{"formula": "Ru3 Si3 V1 Zr2", "sg": "Amm2", "xc": "DFT-PBEsol", "unit cell dimension a [angstrom]": 3.631, "b-axis length [angstrom]": 11.11, "c [angstrom]": 6.621, "mass per unit volume [g/cm³]": 7.722, "mean nearest-neighbor separation [angstrom]": 2.505, "minimum first-shell coordination distance d_min of Si [angstrom]": 2.377}
{"formula": "SrZrSb2", "sg": "R-3m", "xc": "PET-MAD-S 1.6 (machine-learned potential)", "enthalpy of formation [eV/atom]": -1.00}
{"formula": "TiSiO4", "sg": "I41md", "case": "+1.5% biaxial strain in the (100) plane", "xc": "MACE-MPA-0 (machine-learned potential)", "energy difference ΔE with respect to the unstrained lattice [meV/atom]": 8.020, "mean biaxial stress (tension positive) [GPa]": 8.899}
{"formula": "Nb2Mo3Co2Si", "sg": "Ibam", "xc": "DFT-PBE", "unit cell dimension a [angstrom]": 9.607, "b-axis length [angstrom]": 9.930, "c [angstrom]": 4.916}